Within r²SCAN, the (100) surface of Ag7Cu2 (C2/m) (4.3 Å film) is found to have an average nearest-neighbor distance ⟨dNN⟩ of 2.660 Å, a slab thickness between the outermost nuclei of 3.538 Å and a shortest interatomic distance of 2.419 Å.
Within HISS, Mg2RhNiSb2 (010) (Ibam) (6.2-Å-thick slab) (remark: doubtful: it includes the strain energy of another functional's geometry) is found to have a surface energy σ of 0.7 J/m2.